Calculated properties

hydroxylated α-Al2O3(0001), with 5.1 terminal OH and 5.1 bridging OH per nm², Zr atom (in C9H17N2Zr; bonded to 2 N and 5 C, and to O of the surface) of the adsorbed product of the step O-H* + ZrCp(NMe2)3 → O-Zr(C5H5)(NMe2)2* + HNMe2, coverage 0.73 per nm² / r²SCAN+rVV10 (remark: the product may have lower forms) / minimum bond distance r_min(Zr–N) 2.03 Å / distance from Zr to its farthest bonded N neighbor 2.04 Å / minimum bond distance r_min(Zr–C) 2.49 Å / distance from Zr to its farthest bonded C neighbor 2.55 Å / r(Zr_ads–O_surf) 2.15 Å / Δz above the uppermost heavy atom of the adsorbate-free surface 1.9 Å
hydroxylated m-HfO2(-111) termination (per nm²: 2.3 terminal OH, 2.3 μ-OH, 2.3 H2O), Zr atom (in C9H17N2Zr; bonded to 2 N and 5 C, and to 2 O of the surface) of the adsorbed product of the step O-H* + ZrCp(NMe2)3 → O-Zr(C5H5)(NMe2)2* + HNMe2, surface coverage 0.76 nm⁻² / r²SCAN+rVV10 (remark: the product may have lower forms) / minimum bond distance r_min(Zr–N) 2.08 Å / distance from Zr to its farthest bonded N neighbor 2.10 Å / minimum bond distance r_min(Zr–C) 2.52 Å / distance from Zr to its farthest bonded C neighbor 2.57 Å / closest Zr–O contact distance to the surface 2.17 Å / largest Zr(adsorbate)–O(surface) bond distance 2.29 Å
Si(100)-(2×1), with one F on each dimer atom, Zr atom (in C9H17N2Zr; bonded to 2 N and 5 C, and to 2 F of the surface) of reacted ZrCp(NMe2)3 (split into C9H17FN2Zr (with F from the slab, on F) and C2H6N (on Si)), coverage 0.85 per nm² / r²SCAN+rVV10 (remark: other products may be lower) / minimum bond distance r_min(Zr–N) 2.03 Å / distance from Zr to its farthest bonded N neighbor 2.05 Å / minimum bond distance r_min(Zr–C) 2.51 Å / distance from Zr to its farthest bonded C neighbor 2.57 Å / closest Zr–F contact distance to the surface 2.05 Å / largest Zr(adsorbate)–F(surface) bond distance 2.66 Å